Compound; Case; Functional; Remark; Energy of adsorption of the unreacted species (exothermic taken as negative) [eV]; ΔE from infinitely separated reactants to infinitely separated products for the best of the sites tested [eV]
hydroxylated α-cristobalite SiO2(101) (single silanols, 4.9 OH/nm²); "reaction O-Si(SiCl3)Cl2* + H2O → O-SiCl2(OH)* + SiHCl3 (co-reactant's ligand exchange; following O-H* + Si2Cl6 → O-Si(SiCl3)Cl2* + HCl; the grafted Si is bonded to one O of the surface; SiCl3 = trichlorosilyl), in-plane supercell area of 1.63 nm²"; HSE06-D3(BJ)//r2SCAN+rVV10; not checked against measurements; -0.68; -1.03